Simulation summary

* Ga<sub>3</sub>InO<sub>6</sub> (space group R-3), R-3 configuration, 50% heteroatomic pairs: PBE (remark: doubtful: it includes the strain energy of another functional's geometry) energy relative to the R3 ordering 8.356 meV per atom